Simulation summary

* GeSb2Te4 (R3m), sheet, 1 layer: r2SCAN+rVV10 cleavage energy 0.32 J/m2